In-Pb-Bi compound InPb₃Bi (No. 11) by phonons alone in r²SCAN, at 300 K -> r2SCAN electron mean free path at 300 K 2.2 nm
Ni₃RhSi₄ (nickel rhodium silicide) (No. 6) by phonons alone in r²SCAN, at 300 K -> r2SCAN electron mean free path at 300 K 5.7 nm